Q: What does PET-OMat-S (machine-learned potential) give for C1 N4 Zr5 (space group R-3m)?
A: The second-order elastic constant C<sub>44</sub> is 153.8 GPa.

Task: estimate the SevenNet-l3i5 (machine-learned potential) result for Ag3Ni2In (space group P-6m2) (+2% biaxial strain in the (0001) plane).
Answer: elastic strain energy 5.104 meV/atom and average in-plane normal stress (+ tensile, − compressive) 2.344 GPa

Q: What does GGA-PBEsol give for F6 Hf1 Zn1 (space group Fm-3m) (remark: doubtful: it includes the strain energy of another functional's geometry)?
A: The formation energy is -3.20 eV per atom.

Task: estimate the GGA-PBEsol result for In1 Mg1 Ni2 (space group Fm-3m) (using the MgAg<sub>2</sub>In cell parameters).
Answer: lowest ω<sub>opt</sub>(Γ) (< 0 if imaginary) 48.03 1/cm

Task: estimate the LDA result for Nb3 Sn1 (space group Pm-3m) (remark: doubtful).
Answer: mean magnitude of the group velocity on the Fermi surface 3.038 10⁵ m/s

Task: estimate the SevenNet-0 (machine-learned potential) result for Ag1 F3 Hg2 (space group P-3m1).
Answer: formation energy -0.94 eV per atom

Q: What does GGA-PBEsol give for S4 Sn1 Ti1 (space group Imma) (-3% isotropic strain within the (001) plane)?
A: The average volume per atom is 20.8 A^3/atom.

Task: estimate the MACE-MPA-0+D3(BJ) (machine-learned potential) result for Ga3 In1 Se3 Te1 (space group P3m1) (+1% isotropic strain within the (0001) plane).
Answer: elastic strain energy 1.392 meV/atom and average in-plane normal stress (+ tensile, − compressive) 0.808 GPa

Q: What does LDA give for Li2TaVO6 (space group R-3) (remark: doubtful: it includes the strain energy of another functional's geometry)?
A: The formation energy is -2.79 eV per atom.

Q: What does GW (G0W0@PBE) give for Cd1 Mg1 Te2 (space group P-4m2) (ε_[001] = +2.4%, uniaxial)?
A: The computed minimum direct energy gap is 2.452 eV.

Q: What does SevenNet-l3i5+D3(BJ) (machine-learned potential) give for As3 In5 P2 (space group R3m)?
A: The average volume per atom is 27.4 A^3/atom.

Q: What does MACE-MPA-0 (machine-learned potential) give for Al1 Nb1 O4 (space group I4<sub>1</sub>/a)?
A: The lowest ω<sub>opt</sub>(Γ) (< 0 if imaginary) is 156.6 1/cm.

Q: What does LDA give for Cd4 Se1 Te5 Zn2 (space group Pmm2) (+2.4% isotropic strain within the (010) plane) (remark: doubtful: the gap is so narrow that the bands may be inverted)?
A: The effective mass of electrons is 0.04 m_e.

Q: What does GGA-PBE give for BaFe2Al9 (space group P6/mmm)?
A: The magnetic moment is 0.00 μ_B/atom.

Q: What does GGA-PBEsol give for Ir1 O6 W1 (space group P4/mmm) (+2.4% axial strain along [001] at fixed cross-section)?
A: The N(E) within ~0.2 eV of E<sub>F</sub> is 0.413 states/eV per atom, the elastic strain energy is 13.00 meV/atom and the uniaxial tensile stress (negative in compression) is 12.65 GPa.

Task: estimate the MACE-MPA-0 (machine-learned potential) result for N3 Ta1 V2 (space group Cm).
Answer: formation energy -0.96 eV per atom

Q: What does CHGNet 0.3.0 (machine-learned potential) give for Al3 Ni1 (space group R-3m) (-1.5% isotropic strain within the (0001) plane)?
A: The average volume per atom is 14.2 A^3/atom.

Q: What does GGA-PBEsol give for Al4 As1 P3 (space group R-3m)?
A: The average volume per atom is 16.5 A^3/atom.

Q: What does PET-OMAD-S (machine-learned potential) give for Mo1 N2 Ti1 (space group P6<sub>3</sub>/mmc)?
A: The compression modulus is 300 GPa.

Q: What does GGA-PBEsol give for Y2CdSe4 (space group P3m1) (P3m1 order with 75% unlike pairs)?
A: The energy per atom referenced to the P-6m2 atomic arrangement is 39.64 meV/atom.

Q: What does TASK give for Mg1 Te3 Zn2 (space group P3m1)?
A: The hole eff. mass (directional harmonic avg.) is 0.333 m_e.

Q: What does r²SCAN+rVV10 give for Mn2SbCl (space group P3m1) (on the lattice of Mn2AsCl)?
A: The magnetic moment is 2.12 μ_B/atom.

Task: estimate the Stillinger-Weber (force field) result for CdHgZn2Te4 (space group P3m1) (remark: without LO-TO splitting).
Answer: highest-frequency Γ mode without LO–TO splitting 268 1/cm

Task: estimate the PBE+U result for Cs1 F7 Mn1 Sn1 (space group Cmcm).
Answer: average volume per atom 16.2 A^3/atom